According to rev-vdW-DF2, orthophosphoric acid (H3PO4) [Cm] (at 2 GPa) (remark: doubtful) has an orientationally averaged effective hole mass (harmonic average) of 2.775 m_e.

According to r²SCAN, Cu2ScIn5P4S4 [I-42m] has an orientationally averaged effective hole mass (harmonic average) of 1.151 m_e.

At the PBEsol level, CH3SnNO [Pnma] shows an orientationally averaged effective hole mass (harmonic average) of 3.869 m_e.

According to r²SCAN, TlScF6 [R-3] (remark: doubtful) has an orientationally averaged effective hole mass (harmonic average) of 5.649 m_e.

At the PBEsol level, BaPbHgO2Cl2 [Cm] (on the lattice of BaPbHgO2Br2) shows an orientationally averaged effective hole mass (harmonic average) of 2.317 m_e, an arithmetic mean of the Voigt and Reuss shear moduli of 9.80 GPa, a Young's modulus E in the Hill approximation of 25.04 GPa, a Poisson's ratio (Voigt–Reuss–Hill average) of 0.278 and a polycrystalline longitudinal elastic wave velocity vl of 2.241 km s⁻¹.

According to r²SCAN, Ba2MgBi2 [Cmc21] (-1.6% uniaxial strain along [010]) has an orientationally averaged effective hole mass (harmonic average) of 0.267 m_e, a strain-induced change in total energy of 1.208 meV atom⁻¹ and a σ (uniaxial, tension positive) of -0.548 GPa.

According to r²SCAN, Sn3Pb4SeTe6 [C2/m] has an orientationally averaged effective hole mass (harmonic average) of 0.094 m_e.

At the vdW-DF2 level, lithium orthoantimonate (Li3SbO4) [I4/mmm] shows an orientationally averaged effective hole mass (harmonic average) of 1.488 m_e, an arithmetic mean of the Voigt and Reuss shear moduli of 64.20 GPa, a Young's modulus E in the Hill approximation of 150.2 GPa, an elastic stiffness c11 of 194.8 GPa and an elastic stiffness c12 of 60.48 GPa.

According to rev-vdW-DF2, ZrSnS2Se2 [P3m1] (+2.4% biaxial strain in the (0001) plane, other dimensions held) has an orientationally averaged effective hole mass (harmonic average) of 0.649 m_e, a strain-induced change in total energy of 11.59 meV atom⁻¹ and an average in-plane stress (σxx + σyy)/2 (tensile > 0) of 3.115 GPa.

At the rev-vdW-DF2 level, ZnAg2C2O6 [P-3] (remark: doubtful) shows an orientationally averaged effective hole mass (harmonic average) of 2.023 m_e.

At the optB88-vdW level, K3WO4F [P-43m] (remark: doubtful) shows an orientationally averaged effective hole mass (harmonic average) of 6.452 m_e.

At the WC level, Cu2MgGeSe4 [I-4] shows an orientationally averaged effective hole mass (harmonic average) of 0.201 m_e.

According to r²SCAN, Ca2WSeO8 [P2/c] (+1.5% uniaxial strain along [100]) has an orientationally averaged effective hole mass (harmonic average) of 2.349 m_e, a strain-induced change in total energy of 0.797 meV atom⁻¹ and a σ (uniaxial, tension positive) of 1.540 GPa.

At the LDA level, Cd3Mg3S2Te4 [Pm] shows an orientationally averaged effective hole mass (harmonic average) of 0.315 m_e.

At the HSE06 level, TlGaF6 [R-3] (on the lattice of InGaF6) (remark: doubtful) shows an orientationally averaged effective hole mass (harmonic average) of 2.160 m_e.

According to LAK, Bi6O8Te [R-3] (remark: doubtful) has an orientationally averaged effective hole mass (harmonic average) of 1.316 m_e.

At the TASK level, ordered Pb2SnS1.5Te1.5 [P3m1] shows an orientationally averaged effective hole mass (harmonic average) of 0.201 m_e.

At the LDA level, Li2GeCl4 [I4/mmm] (on the lattice of Li2GeBr4) shows an orientationally averaged effective hole mass (harmonic average) of 0.294 m_e.

According to PBEsol, strontium metatantalate (SrTa2O6) [C2/m] (+1% biaxial strain in the (100) plane) has an orientationally averaged effective hole mass (harmonic average) of 1.190 m_e, a strain-induced change in total energy of 1.555 meV atom⁻¹ and an average in-plane stress (σxx + σyy)/2 (tensile > 0) of 1.922 GPa.

According to TPSS, ordered Sn0.2Ge0.8S0.6Te0.4 [R3m] has an orientationally averaged effective hole mass (harmonic average) of 0.395 m_e.

According to r²SCAN+rVV10+SOC, C6H6INO [P21] (at 1.5 GPa) has an orientationally averaged effective hole mass (harmonic average) of 1.468 m_e.

According to r²SCAN, Rb2TlCl5 [I4mm] has an orientationally averaged effective hole mass (harmonic average) of 1.922 m_e and an optical transition energy (median) of 9.034 eV.

According to LDA, GeP2O6F2 [P-3] (remark: doubtful) has an orientationally averaged effective hole mass (harmonic average) of 3.089 m_e.

At the LDA level, CsSiS3 [P-1] (remark: doubtful) shows an orientationally averaged effective hole mass (harmonic average) of 1.440 m_e.

According to r²SCAN+rVV10, WMo3S2Te6 [Imm2] (+1% biaxial strain in the (010) plane) has an orientationally averaged effective hole mass (harmonic average) of 1.222 m_e, a strain-induced change in total energy of 2.472 meV atom⁻¹ and an average in-plane stress (σxx + σyy)/2 (tensile > 0) of 1.715 GPa.

At the LDA level, cyclohexasulfur (elemental sulfur) (+2.25% biaxial strain in the (0001) plane, other dimensions held) shows an orientationally averaged effective hole mass (harmonic average) of 1.981 m_e, a strain-induced change in total energy of 3.513 meV atom⁻¹ and an average in-plane stress (σxx + σyy)/2 (tensile > 0) of 1.230 GPa.

According to mBEEF, Mg4Ge3Se5Te2 [R3m] (-2% biaxial strain in the (0001) plane) has an orientationally averaged effective hole mass (harmonic average) of 1.097 m_e.

At the vdW-DF-C09 level, C3H3BrO2 [Cmc21] (remark: doubtful) shows an orientationally averaged effective hole mass (harmonic average) of 7.321 m_e.

At the r²SCAN level, ordered Hg0.125Mg0.875S0.75Se0.25 [P3m1] shows an orientationally averaged effective hole mass (harmonic average) of 0.549 m_e.

At the GLLB-SC level, C6H16Al2Cl4N2 [P-1] (at 1 GPa) shows an orientationally averaged effective hole mass (harmonic average) of 3.063 m_e.

According to TASK, PbCdZn2Se4 [P3m1] has an orientationally averaged effective hole mass (harmonic average) of 0.746 m_e.

According to GLLB-SC, Ge6SSe3Te2 [P3m1] (+3% biaxial strain in the (0001) plane) has an orientationally averaged effective hole mass (harmonic average) of 0.194 m_e.